Computed values

Within HSE06-D3(BJ)//r2SCAN+rVV10, the reaction (O)2SiHCl* + H2O → (O)2SiH(OH)* + HCl (co-reactant's ligand exchange; following O-H* + SiHCl3 → O-SiHCl2* + HCl and then O-H* + O-SiHCl2* → (O)2SiHCl* + HCl; the grafted Si is bonded to two O of the surface) on non-crystalline SiO2 bearing 4.1 surface OH groups per nm² (1.45 nm² supercell) (remark: not checked against measurements; one patch of a glass that a learned potential made) is found to have an adsorption energy before reaction (negative if bound) of -0.55 eV, a reaction energy (from the separated reactants to the separated products) of -0.10 eV, a reaction energy (from the separated reactants to the separated products, at the best site found) of -0.16 eV, a reaction energy (from the separated reactants to the adsorbed products, before desorption) of -0.44 eV and a desorption energy of the gaseous product of 0.34 eV.